Computed values

With r2SCAN with half a core hole, we obtain for an O atom (neighbours Ga at 1.84 Å (which has 4 O), In at 2.16 Å (6 O), Zn at 2.19 Å (5 O), In at 2.32 Å (6 O)) in amorphous InGaZnO4 with a low mass density of 5.53 g cm⁻³ (pristine, quenched model 2, 1 eV broadening, energies calibrated against the measured ZnO peak) (remark: such values missed their lab check; a learned potential made the glass) a rising-edge energy at 0.25 Mb in the O K-edge absorption spectrum of 531.94 eV, a center of gravity of the O K-edge absorption from 528 to 548 eV of 538.48 eV, a position of the 1st of 2 absorption peaks at the O K edge of 534.7 eV and a photon energy of O K-edge absorption peak 2 of 2 of 539.1 eV.